short-circuited TiN(111)/Hf0.5Zr0.5O2(001)/TiN(111) capacitor with a polar Pca2_1 film and Ti-terminated electrodes, 8 cation planes thick, ordered alloy, rock-salt TiN strained to fit the film, abrupt single-domain model, polarization counted from cubic fluorite, with Nb in place of the metal of the electrode's first plane at its top interface, polarized toward the top interface; r²SCAN+rVV10 (remark: not checked against measurements); out-of-plane zero-field polarization of the structure at the film center, relative to cubic fluorite 61.7 μC cm⁻²; D (mid-film) 63.8 μC cm⁻²; ε_zz at the film center (relative to bulk at the same in-plane lattice) -0.3 %; mean out-of-plane polar cation–anion displacement δ_z in the bulk crystal 0.29 Å